First-principles data

ordered Ge0.5Si0.5O2 (space group P-421m, no. 113)
functional: PBEsol
calculated band gap: 2.98 eV

WAl3 (space group C2/m, no. 12), neutral vacancy on the Al sublattice (site 1 of 6), 32-atom cell, W-rich
functional: r²SCAN+D3(BJ)-ATM+SOC
remark: doubtful: it includes the strain energy of another functional's geometry
energy of formation: 2.33 eV

Ca2CdI6 (space group P-31m, no. 162)
functional: rVV10
C13: 10.24 GPa
C33: 24.12 GPa
C44: 6.32 GPa
Poisson's ratio from the Hill-averaged bulk and shear moduli: 0.294

Pb7Se3Te4 (space group Cm, no. 8), neutral Te on the Pb site (site 7 of 7), 42-atom cell
functional: HSE06
calculated max. energy gap near E_F: 0.354 eV
calculated HOMO-LUMO energy gap ΔE_HL: 0.354 eV
total magnetization of the cell: 2 μB
max. atomic spin moment m_s: 0.729 μB

AgAlS2 (space group Fdd2, no. 43)
functional: HSE06
calculated band gap: 3.17 eV
experiment: AgAlS2 (chalcopyrite, I-42d): band gap = 3.13 eV

Sr2CaMg3 (space group P4/mmm, no. 123)
functional: HSE06
calculated band gap: 0.00 eV

Sc2In3Ga3N8 (space group Cm), neutral In vacancy (site 2 of 3), 32-atom cell, from the pure elements
functional: AM05
remark: doubtful: it includes the strain energy of another functional's geometry
energy of formation: 6.09 eV

ordered MgS0.5Se0.5 (space group I-42d, no. 122), I substitutional on S, 6.25% I
functional: r²SCAN
calculated max. energy gap near E_F: 3.554 eV
calculated HOMO-LUMO energy gap ΔE_HL: 0.000 eV